DFT results

r2SCAN gives the (110) face of Mn₄WTi₅ (P4/mmm) (8.4 Å slab) (remark: doubtful) a net magnetic moment of 0.49 μB per atom.
HSE06 gives the (112̄0) face of ZnRh₂Ba (R3̄m) (6.6 Å slab) a work function of 3.11 eV.